Simulation summary

At the GGA-PBEsol level, Zn2GeSiSb4 (space group I-4) (remark: without LO-TO splitting) shows a highest zone-center phonon frequency of 329 cm-1.
According to PBEsol+SOC, InFeVBr6 (space group P312) (remark: not the ground state) has a density of states within about 0.2 eV of the Fermi level of 1.310 states/eV per atom, a largest spin moment on one atom of 3.511 μB and a largest orbital moment on one atom, in size of 0.168 μB.
At the HISS level, Nb3RuMo4 (space group P4/mmm) shows a density of states within about 0.2 eV of the Fermi level of 0.624 states/eV per atom.
At the r²SCAN level, LuScIn2 (space group P4/mmm) shows a lattice constant a of 3.301 Å, a lattice constant c of 4.300 Å, a density of 7.965 g/cm³, a mean distance to the nearest neighbour of 3.174 Å, a mean distance from Sc to its 12 nearest neighbours of 3.216 Å and a mean distance from Lu to its 12 nearest neighbours of 3.216 Å.
According to GGA-PBEsol, In3Al2P5 (space group I-4m2) (remark: without LO-TO splitting) has a highest zone-center phonon frequency of 422 cm-1.
At the GGA-PBEsol level, KCuAgBiCl6 (space group R3) shows an elastic Debye temperature of 114.4 K.
According to PET-MAD-S 1.6 (machine-learned potential), CaMgO2 (space group Pmmn) (+2.4% biaxial strain in the (001) plane) has a volume of 12.0 Å³/atom.
At the GGA-PBEsol level, La3Y3Zn3AlTl2 (space group Imm2) (remark: without LO-TO splitting) shows a highest zone-center phonon frequency of 239 cm-1.
At the HSE level, Sr2CaInO (space group P4/mmm) shows an elastic constant C44 of 45.37 GPa, a Poisson's ratio (Hill average) of 0.200, a longitudinal speed of sound in a polycrystal of 4.481 km/s, a transverse speed of sound in a polycrystal of 2.746 km/s and an elastic Debye temperature of 301.8 K.
At the HSE06+D3(BJ) level, HfTi2SSe5 (space group P3m1) (on the lattice of HfSn2SSe5) shows a calculated band gap of 0.83 eV.
At the GGA-PBEsol level, Cd4SnTe5 (space group Imm2) shows a mean electron effective mass of 0.50 m_e.
According to vdW-DF2, TiAgGa (space group P4/nmm) has a density of states within about 0.2 eV of the Fermi level of 0.684 states/eV per atom.